Simulation summary

Crystal	Symmetry	Case	Functional	Remark	Classical capture barrier from the configuration-coordinate curves (electron capture at charge -1) [eV]	Marcus capture barrier (electron capture at charge -1) [eV]	Marcus capture barrier (hole capture at charge -2) [eV]
4H-SiC	P63mc	Sc on Si's site next to a vacancy of C, on the hexagonal site of C and the quasi-cubic site of Si, net spin 0 μB at charge -1 and 1 μB at charge -2	r²SCAN	the spin is unsure; a lower electronic state was found; such barriers missed their lab check, and real ones can be far lower	0.01	0.01	1.88